* orthorhombic BaSrPdAg in Amm2: PET-OMat-S (machine-learned potential) (remark: without LO-TO splitting) highest Γ-point phonon frequency 116 cm^-1